{"formula": "monoclinic Ga₂TeS₄", "sg": "C2/m, monoclinic", "xc": "r²SCAN+D3(BJ)", "remark": "doubtful: the cell and its end members may not have kept one structure", "formation energy referenced to the C2/m phases of Ga₂Te₅ and Ga₂S₅ [meV/atom]": -142.8}